When PtTe2 (P-3m1) is measured, the formation enthalpy is -14 kcal/mol (298 K). We ran the RPA on formation and cohesion (on r2SCAN's orbitals) on 1T-PtTe2 and found that its ΔE_f^RPA is -0.41 eV atom⁻¹ and its cohesive energy in the random-phase approximation is 3.75 eV atom⁻¹.
Measurements on RuSi (phase not stated) find a formation enthalpy of -67 kJ/mol (298 K). When FeSi-type RuSi (P213) is calculated with the RPA on formation and cohesion (on r2SCAN's orbitals), the ΔE_f^RPA is -0.61 eV atom⁻¹ and the cohesive energy in the random-phase approximation is 6.13 eV atom⁻¹.